First-principles data

| Crystal | Space group | System | Method | Remark | Result |
|---|---|---|---|---|---|
| rhombohedral BaCa$_2$Mg$_2$In$_2$(11$\bar{2}$0) | #166 | 5.1 Å thick | MACE-MPA-0 (machine-learned potential) | - | specific surface energy 0.5 J/m2 |
| monoclinic RhSbS$_3$ | #11 | sheet, 2 layers thick | r2SCAN+D3(BJ) | - | ionization potential (IP) 5.1 eV |
| cubic HfTaAl$_4$ | #216 | neutral Al vacancy (V$_{Al}$), cell size N$_{atoms}$ = 24 | DFT-HSE06 | - | DOS near E$_F$ (about ±0.4 eV) 0.229 states/eV per atom |
| trigonal HfZr$_2$Ru$_3$(10$\bar{1}$0) | #164 | 11.8 Å thick | WC | - | work function 3.1 eV |
| monoclinic In$_3$Al$_3$As$_4$Sb$_2$ | #3 | Mg atom occupying an In lattice site (Mg$_{In}$) (next to 2 As and 2 Sb), 1 of 6 replaced | DFT-PBEsol | - | calculated occupied-unoccupied gap 0.000 eV |
| orthorhombic HfZr$_2$Rh$_2$NiAl$_3$(010) | #38 | 6.1 Å thick | DFT-PBEsol | - | work function 3.7 eV |
| rhombohedral BaCu$_2$In | #166 | Cd atom occupying an In lattice site (Cd$_{In}$), 1 of 8 replaced | DFT-HSE06 | - | substitutional energy 0.4 eV |
| cubic MgHfRhGa | #216 | - | DFT-r2SCAN | doubtful: the k-mesh, or the interpolation on it, may be too coarse | reflectance (589 nm) 37.60 %; index of refraction at 589 nm 2.756; k (589 nm) 1.887 |
| TiCuB | Cmcm | (001) surface, 4.5 Å film | DFT (LDA) | - | work function 4.4 eV |
| orthorhombic PbO$_2$ | #62 | Hf atom occupying a Pb lattice site (Hf$_{Pb}$), 1 of 8 replaced | DFT-HSE06 | doubtful: it includes the strain energy of another functional's geometry | substitutional energy -8.6 eV |
| orthorhombic ordered In$_{0.5}$Ga$_{0.5}$Se | #51 | - | r2SCAN+D3(BJ) | - | CBM effective mass 0.14 mₑ |
| monoclinic Ba$_2$Sr$_3$SnS$_6$ | #5 | - | PET-MAD-S 1.6 (machine-learned potential) | - | bulk modulus 45 GPa |
| hexagonal Zr$_4$C$_2$TeSe | #187 | - | MACE-MPA-0 (machine-learned potential) | without LO-TO splitting | ω$_{max}$(Γ) 440 cm-1 |
| monoclinic InGaTe$_3$(100) | #5 | 19.1 Å thick | DFT-r2SCAN | doubtful: the cell's symmetry or starting geometry may have kept it from a lower structure | specific surface energy 0.5 J/m2 |
| rhombohedral Ru$_2$Ir$_2$Co(11$\bar{2}$0) | #160 | 5.3 Å thick | DFT-r2SCAN | doubtful | work function 4.7 eV |
| orthorhombic ordered MgSe$_{0.125}$Te$_{0.875}$ | #25 | - | DFT-PBEsol | - | atomic volume 32 A^3/atom |